- Hf₆Mn₃Ni₂Ir in Immm, #71: PBEsol polycrystalline longitudinal elastic wave velocity vl 4.526 km s⁻¹, polycrystalline transverse sound velocity 2.308 km s⁻¹, ΘD (elastic) 308.4 K
- Ta2WO8 in Cm, +2.25% biaxial strain in the (001) plane: SevenNet-0 (machine-learned potential) (remark: doubtful) strain energy 23.27 meV/atom, average in-plane stress (tensile positive) 11.09 GPa